Computed values

pristine (100) facet of Cu, ordered monolayer of the thiol C6HF5S (R-SH → RS* + ½ H2, R = pentafluorophenyl), 3.16 molecules per nm², 2 per cell / rev-vdW-DF2 (remark: this kind of calculation missed its lab check; without the metal adatoms that real thiolates bind) / z$_{max}$(molecules) − z$_{max}$(uncoated surface), excluding H atoms: 7.4 angstrom
pristine (111) facet of Al, ordered monolayer of the amine C10H6F17N (R-NH2 → RNH2*, R = 1H,1H,2H,2H-perfluorodecyl), 2.42 molecules per nm², 1 per cell / rev-vdW-DF2 (remark: this kind of calculation missed its lab check) / z$_{max}$(molecules) − z$_{max}$(uncoated surface), excluding H atoms: 10.4 angstrom
pristine (0001) facet of Ti, ordered monolayer of the thiol C18H38S (R-SH → RS* + ½ H2, R = octadecyl), 3.85 molecules per nm², 2 per cell / rev-vdW-DF2 (remark: this kind of calculation missed its lab check; r2SCAN+rVV10's magnetism here may be an artefact; without spin, though the layer may be magnetic) / z$_{max}$(molecules) − z$_{max}$(uncoated surface), excluding H atoms: 16.9 angstrom